Computed values

Calculations on the reaction Ta(CH3)3Cl2* + H* → Ta(CH3)2Cl2* + CH4* on Al-terminated Al3Ta(110) precovered with 17.2 H per nm² (1.4 nm² cell) with harmonic transition-state theory on RPBE//rev-vdW-DF2 (remark: the surface itself rearranges; the layer rearranges into a higher form than its reference, and a lower one may exist; the barrier may be too high, as the path starts above the reactants' lowest state; the search may have missed a lower arrangement of the layer; may include a further rebuilding of the surface; may be too fast, as any rise to the separated fragments isn't counted) yield a log10 of the forward rate constant in s⁻¹ at 200 °C, per site at unit coverages of -10.3, a log10 of the forward rate constant in s⁻¹ at 300 °C, per site at unit coverages of -6.2 and a log10 of the forward rate constant in s⁻¹ at 400 °C, per site at unit coverages of -3.3.
Calculations on the reaction RhCp(CO)2* + H* → Rh(CO)2* + CpH* on Rh(100) with harmonic transition-state theory on r2SCAN+rVV10//rev-vdW-DF2 (remark: the same calculation in rev-vdW-DF2 missed its lab check on barriers; an adsorbate's ring lies on the surface, and has nearly left its metal; the saddle is only one stage's, and another may be higher; DFT didn't follow the whole path) yield a log10 of the forward rate constant in s⁻¹ at 200 °C, per site at unit coverages of 0.8, a log10 of the forward rate constant in s⁻¹ at 300 °C, per site at unit coverages of 2.9 and a log10 of the forward rate constant in s⁻¹ at 400 °C, per site at unit coverages of 4.4.
With harmonic transition-state theory on r2SCAN+rVV10//rev-vdW-DF2, we obtain for the reaction Ir(C2H4)2(Cp)* → Ir(cyclo[CCHCHCHCH])(C2H4)2* + H* on Ir(211) precovered with 7.7 O per nm² (cell cross-section 1.82 nm^2) (remark: the same calculation in rev-vdW-DF2 missed its lab check on clean surfaces' barriers; may be too fast, as any rise to the separated fragments isn't counted) a log10 k$_{f}$(200 °C) in s⁻¹ of 6.0, a log10 k$_{f}$(300 °C) in s⁻¹ of 7.1 and a log10 k$_{f}$(400 °C) in s⁻¹ of 7.9.
With harmonic transition-state theory on RPBE//rev-vdW-DF2, we obtain for the reaction Ni(tmeda)Cl2* + Al* → Ni(tmeda)Cl* + AlCl* on Al-terminated NiAl(100) (tmeda: tetramethylethylenediamine) (remark: the barrier may be too low, as DFT didn't follow the whole path; the barrier may be far too high, as the path may not begin at the reactant's lowest pose) a log10 of the forward rate constant in s⁻¹ at 200 °C, per site at unit coverages of 6.9, a log10 of the forward rate constant in s⁻¹ at 300 °C, per site at unit coverages of 8.2, a log10 of the forward rate constant in s⁻¹ at 400 °C, per site at unit coverages of 9.1 and a log10 of the reverse rate constant in s⁻¹ at 300 °C, per site at unit coverages of 4.4.
With harmonic transition-state theory on rev-vdW-DF2, we obtain for the reaction Zr(MeCp)2* → Zr(cyclo[C(CH2)CHCHCHCH])(MeCp)* + H* on Si-terminated ZrSi2(021) (axes c < a < b) (remark: this method missed its lab check on barriers) a log10 k$_{f}$(200 °C) in s⁻¹ of 0.8, a log10 k$_{f}$(300 °C) in s⁻¹ of 2.7, a log10 k$_{f}$(400 °C) in s⁻¹ of 4.1 and a log10 of the reverse rate constant in s⁻¹ at 300 °C, per site at unit coverages of 0.2.
With harmonic transition-state theory on r2SCAN+rVV10//rev-vdW-DF2, we obtain for the reaction Mo(acac)3* → Mo(CH3C(O)CC(CH3)O)(acac)2* + H* on Mo(110) precovered with 3.4 C2H5 per nm² (1.75 nm² cell, acac: acetylacetonate) (remark: the same calculation in rev-vdW-DF2 missed its lab check on clean surfaces' barriers; may be too fast, as any rise to the separated fragments isn't counted) a log10 k$_{f}$(200 °C) in s⁻¹ of 11.9, a log10 k$_{f}$(300 °C) in s⁻¹ of 12.2, a log10 k$_{f}$(400 °C) in s⁻¹ of 12.4 and a decadic logarithm of the reactive sticking coefficient at 300 °C in the absence of blocking by the layer of 0.0.
With harmonic transition-state theory on RPBE//rev-vdW-DF2, we obtain for the reaction C2H2* → 2 CH* on Al-terminated Ni2Al3(10-11) a log10 k$_{f}$(200 °C) in s⁻¹ of -6.9, a log10 k$_{f}$(300 °C) in s⁻¹ of -3.4, a log10 k$_{f}$(400 °C) in s⁻¹ of -0.9, a log10 of the reverse rate constant in s⁻¹ at 300 °C, per site at unit coverages of -16.4 and a log10 of the probability of reaction per surface impingement from the gas at 300 °C of -0.8.
Calculations on the reaction Mo((CH3)3CN)2(N(CH3)2)2* → Mo(CH3C(CH2)(CH3)N)((CH3)3CN)(N(CH3)2)2* + H* on Si-terminated tetragonal MoSi2(112) precovered with 4.8 Cl per nm² (cell cross-section 1.65 nm^2) with harmonic transition-state theory on r2SCAN+rVV10//rev-vdW-DF2 (remark: the same calculation in rev-vdW-DF2 missed its lab check on clean surfaces' barriers; the surface itself rearranges; the layer rearranges into a higher form than its reference, and a lower one may exist; may be too fast, as any rise to the separated fragments isn't counted) yield a log10 k$_{f}$(200 °C) in s⁻¹ of -10.9, a log10 k$_{f}$(300 °C) in s⁻¹ of -6.7, a log10 k$_{f}$(400 °C) in s⁻¹ of -3.8 and a decadic logarithm of the reactive sticking coefficient at 300 °C in the absence of blocking by the layer of -12.3.
Calculations on the reaction AlH(CH3O)* → AlH* + CH3O* on Al-terminated D023-ZrAl3(110) with harmonic transition-state theory on r2SCAN+rVV10//rev-vdW-DF2 (remark: the same calculation in rev-vdW-DF2 missed its lab check on barriers) yield a log10 k$_{f}$(200 °C) in s⁻¹ of 5.9, a log10 k$_{f}$(300 °C) in s⁻¹ of 7.0, a log10 k$_{f}$(400 °C) in s⁻¹ of 7.8 and a log10 of the reverse rate constant in s⁻¹ at 300 °C, per site at unit coverages of 7.5.
With harmonic transition-state theory on r2SCAN+rVV10//rev-vdW-DF2, we obtain for the reaction SiCl3CH3* → CH3* + SiCl3* on Ni/Si-terminated NiSi(010) (axes b < a < c) (remark: the same calculation in rev-vdW-DF2 missed its lab check on barriers; a lower path, on which other bonds change too, may exist; only an estimate, as no saddle converged) a log10 k$_{f}$(200 °C) in s⁻¹ of -4.7, a log10 k$_{f}$(300 °C) in s⁻¹ of -1.7, a log10 k$_{f}$(400 °C) in s⁻¹ of 0.4, a log10 of the reverse rate constant in s⁻¹ at 300 °C, per site at unit coverages of -11.0 and a log10 of the probability of reaction per surface impingement from the gas at 300 °C of -13.8.
With harmonic transition-state theory on optB88-vdW//rev-vdW-DF2, we obtain for the SiH$_{2}$Cl–Cl bond-breaking step SiH$_{2}$Cl$_{2}$* → SiH$_{2}$Cl* + Cl* on Si-terminated Mo$_{3}$Si(110) with 3.7 N(CH$_{3}$)$_{2}$ nm⁻² preadsorbed (cell cross-section 1.35 nm^2) (remark: the same calculation in rev-vdW-DF2 missed its lab check on clean surfaces' barriers; the layer rearranges into a higher form than its reference, and a lower one may exist; the search may have missed a lower arrangement of the layer) a log10 k$_{f}$(200 °C) in s⁻¹ of 8.0, a log10 k$_{f}$(300 °C) in s⁻¹ of 8.8, a log10 k$_{f}$(400 °C) in s⁻¹ of 9.4, a log10 of the reverse rate constant in s⁻¹ at 300 °C, per site at unit coverages of 7.8 and a decadic logarithm of the reactive sticking coefficient at 300 °C in the absence of blocking by the layer of 0.0.
Calculations on the reaction Al(CH3CH(CH2)CH3)2(hfac)* → Al(CH3CH(CH2)CH3)(hfac)* + CH3CH(CH2)CH3* on Al/Cu-terminated θ-CuAl2(101) (hfac: hexafluoroacetylacetonate) with harmonic transition-state theory on optB88-vdW//rev-vdW-DF2 (remark: the same calculation in rev-vdW-DF2 missed its lab check on barriers; the surface itself rearranges; the barrier may be far too high, as the top wasn't joined to the reactant; no saddle, as the path falls straight to the products; further bonds break past the saddle) yield a log10 k$_{f}$(200 °C) in s⁻¹ of 9.1, a log10 k$_{f}$(300 °C) in s⁻¹ of 9.8 and a log10 k$_{f}$(400 °C) in s⁻¹ of 10.2.
With harmonic transition-state theory on optB88-vdW//rev-vdW-DF2, we obtain for the reaction (CH3)2NNH2* → N(CH3)2* + NH2* on Ru(0001) precovered with 1.9 (MeCp) per nm² (1.59 nm² cell) (remark: the same calculation in rev-vdW-DF2 missed its lab check on clean surfaces' barriers; may be too fast, as any rise to the separated fragments isn't counted) a log10 k$_{f}$(200 °C) in s⁻¹ of 10.9, a log10 k$_{f}$(300 °C) in s⁻¹ of 11.3 and a log10 k$_{f}$(400 °C) in s⁻¹ of 11.6.
With harmonic transition-state theory on r2SCAN+rVV10//rev-vdW-DF2, we obtain for the reaction Co(acac)2* → Co(CH3C(O)CHC(CH2)O)(acac)* + H* on Si-terminated CoSi2(111) precovered with 8.1 H per nm² (1.49 nm² cell, acac: acetylacetonate) (remark: the same calculation in rev-vdW-DF2 missed its lab check on clean surfaces' barriers; the layer has a lower arrangement that the search missed; may be too fast, as any rise to the separated fragments isn't counted; may be bound too weakly, as this method favours another spin) a log10 k$_{f}$(200 °C) in s⁻¹ of 8.5, a log10 k$_{f}$(300 °C) in s⁻¹ of 9.5, a log10 k$_{f}$(400 °C) in s⁻¹ of 10.2 and a decadic logarithm of the reactive sticking coefficient at 300 °C in the absence of blocking by the layer of 0.0.
Calculations on the reaction (Cp)* → cyclo[CCHCHCHCH]* + H* on Cu(111) with harmonic transition-state theory on optB88-vdW//rev-vdW-DF2 (remark: the same calculation in rev-vdW-DF2 missed its lab check on barriers) yield a log10 k$_{f}$(200 °C) in s⁻¹ of -5.9, a log10 k$_{f}$(300 °C) in s⁻¹ of -2.6, a log10 k$_{f}$(400 °C) in s⁻¹ of -0.3 and a log10 of the reverse rate constant in s⁻¹ at 300 °C, per site at unit coverages of 7.3.
With harmonic transition-state theory on r2SCAN+rVV10//rev-vdW-DF2, we obtain for SiClN(CH$_{3}$)$_{2}$* dissociation to SiN(CH$_{3}$)$_{2}$* + Cl* over Si-terminated HfSi(210) (lattice constants b < c < a) (remark: the same calculation in rev-vdW-DF2 missed its lab check on barriers) a log10 k$_{f}$(200 °C) in s⁻¹ of 10.7, a log10 k$_{f}$(300 °C) in s⁻¹ of 11.1, a log10 k$_{f}$(400 °C) in s⁻¹ of 11.4 and a log10 of the reverse rate constant in s⁻¹ at 300 °C, per site at unit coverages of 8.5.
With harmonic transition-state theory on optB88-vdW//rev-vdW-DF2, we obtain for the step in which adsorbed Al(CH₃)₃F and adsorbed RuF₄ react to give adsorbed Al(CH₃)₂F and adsorbed Ru(CH₃)F₄ on Al/Ru-terminated RuAl(110) (remark: the same calculation in rev-vdW-DF2 missed its lab check on barriers; a bond is so stretched that an adsorbate may be little more than its pieces; the path may not begin at the reactant's pose; further bonds break past the saddle) a log10 of the forward rate constant in s⁻¹ at 200 °C, per site at unit coverages of 3.8, a log10 of the forward rate constant in s⁻¹ at 300 °C, per site at unit coverages of 5.5 and a log10 of the forward rate constant in s⁻¹ at 400 °C, per site at unit coverages of 6.7.
With harmonic transition-state theory on RPBE//rev-vdW-DF2, we obtain for the reaction SiCl* → Cl* + Si* on Si-terminated tetragonal WSi2(112) precovered with 12.1 O per nm² (cell cross-section 1.24 nm^2) (remark: the surface itself rearranges; the layer rearranges into a higher form than its reference, and a lower one may exist; an adsorbed state may be short-lived; the barrier may be far too high, as the path may not begin at the reactant's lowest pose; the saddle has no imaginary mode on a rigid slab; may include a further rebuilding of the surface) a log10 k$_{f}$(200 °C) in s⁻¹ of 5.7, a log10 k$_{f}$(300 °C) in s⁻¹ of 6.9 and a log10 k$_{f}$(400 °C) in s⁻¹ of 7.7.
Calculations on Al(CH3)Cl2(ads) → AlCl2(ads) + CH3(ads) on Co(0001) with harmonic transition-state theory on r2SCAN+rVV10//rev-vdW-DF2 (remark: the same calculation in rev-vdW-DF2 missed its lab check on barriers; a bond is so stretched that an adsorbate may be little more than its pieces; the barrier may be far too high, as the path may not begin at the reactant's lowest pose; no saddle, as the path falls straight to the products) yield a log10 k$_{f}$(200 °C) in s⁻¹ of 8.3, a log10 k$_{f}$(300 °C) in s⁻¹ of 8.9 and a log10 k$_{f}$(400 °C) in s⁻¹ of 9.3.
Calculations on SiHCl$_{3}$(ads) → SiHCl$_{2}$(ads) + Cl(ads) on NbSi$_{2}$(10-12) (Si termination, F precoverage 16.3 nm⁻²) (cell cross-section 1.53 nm^2) with harmonic transition-state theory on optB88-vdW//rev-vdW-DF2 (remark: the same calculation in rev-vdW-DF2 missed its lab check on clean surfaces' barriers; the surface itself rearranges; the layer has a lower arrangement that the search missed; the barrier may be too high, as the path starts above the reactants' lowest state; the layer rearranges into a higher form than its reference, and a lower one may exist; may include a further rebuilding of the surface) yield a log10 k$_{f}$(200 °C) in s⁻¹ of -35.0, a log10 k$_{f}$(300 °C) in s⁻¹ of -26.9 and a log10 k$_{f}$(400 °C) in s⁻¹ of -21.2.
Calculations on the reaction Hf(N(CH3)2)2Cp(NH)* → Hf(N(CH3)2)2CpN* + H* on Hf/N-terminated HfN(100) with harmonic transition-state theory on r2SCAN+rVV10//rev-vdW-DF2 (remark: the same calculation in rev-vdW-DF2 missed its lab check on barriers) yield a log10 k$_{f}$(200 °C) in s⁻¹ of -9.3, a log10 k$_{f}$(300 °C) in s⁻¹ of -5.3, a log10 k$_{f}$(400 °C) in s⁻¹ of -2.5 and a log10 of the reverse rate constant in s⁻¹ at 300 °C, per site at unit coverages of -4.6.
Calculations on the reaction Al(N(CH3)2)2I* → Al(N(CH3)2)2* + I* on Al/Cu-terminated η2-CuAl(001) (axes b < c < a) with harmonic transition-state theory on optB88-vdW//rev-vdW-DF2 (remark: the same calculation in rev-vdW-DF2 missed its lab check on barriers) yield a log10 k$_{f}$(200 °C) in s⁻¹ of 5.7, a log10 k$_{f}$(300 °C) in s⁻¹ of 7.0, a log10 k$_{f}$(400 °C) in s⁻¹ of 7.9, a log10 of the reverse rate constant in s⁻¹ at 300 °C, per site at unit coverages of 6.6 and a log10 of the probability of reaction per surface impingement from the gas at 300 °C of 0.0.
Calculations on the reaction Si2H6* → 2 SiH3* on Si-terminated NiSi2(111) precovered with 1.7 PF3 per nm² (1.15 nm² cell) with harmonic transition-state theory on r2SCAN+rVV10//rev-vdW-DF2 (remark: the same calculation in rev-vdW-DF2 missed its lab check on clean surfaces' barriers; only an estimate, as no saddle converged) yield a log10 k$_{f}$(200 °C) in s⁻¹ of 3.9, a log10 k$_{f}$(300 °C) in s⁻¹ of 5.2, a log10 k$_{f}$(400 °C) in s⁻¹ of 6.2 and a decadic logarithm of the reactive sticking coefficient at 300 °C in the absence of blocking by the layer of -6.7.
With harmonic transition-state theory on RPBE//rev-vdW-DF2, we obtain for H elimination from adsorbed H$_{2}$O to adsorbed OH on Si-terminated PtSi(011) (lattice axes b < a < c) carrying 7.6 O/nm² (cell cross-section 1.58 nm^2) (remark: the surface itself rearranges; the layer rearranges into a lower form than its reference; the layer has a lower arrangement that the search missed; counts from the reactant's rearranged layer; may include a further rebuilding of the surface; may be too fast, as any rise to the separated fragments isn't counted) a log10 k$_{f}$(200 °C) in s⁻¹ of 7.5, a log10 k$_{f}$(300 °C) in s⁻¹ of 8.5 and a log10 k$_{f}$(400 °C) in s⁻¹ of 9.2.